DFT results

tetragonal YIn₄N₅ in I4̄m2 by HISS -> theoretical band gap 1.6 eV